First-principles data

KO2Cl (Cmcm), phosphorus dopant on an oxygen site (P_{O}), 12.5% P; HSE06; theoretical max. energy gap near E_F 2.218 eV; theoretical occupied-unoccupied gap 2.218 eV; total spin moment m_s of the cell 1 Bohr magnetons; maximum atom-resolved spin moment 0.321 Bohr magnetons